Simulation summary

Task: estimate the r2SCAN result for tetragonal Cs2SI2Br4 in I4/mmm, tetragonal (remark: doubtful).
Answer: hole conductivity effective mass (directional harmonic mean) 0.946 m0

In the lab, unstrained ZrO2 (tetragonal, P42/nmc) shows a band gap of 5.8 eV.
Task: estimate the r2SCAN result for tetragonal ZrO2 in P42/nmc, tetragonal ([100]–[001] shear strain: +1.5%).
Answer: calculated bandgap energy 4.57 eV

Task: estimate the PET-OMat-S (machine-learned potential) result for rhombohedral Sc4SeTe2 in R-3m, rhombohedral (+1% equibiaxial strain in (11-20), other strain components zero).
Answer: elastic strain energy 2.299 meV/atom and average in-plane normal stress (+ tensile, − compressive) 1.457 GPa

Task: estimate the MACE-MPA-0 (machine-learned potential) result for tetragonal Mg2ZnO3 in I4/mmm, tetragonal (-1% isotropic strain within the (100) plane).
Answer: cell volume per atom 9.7 Å³/atom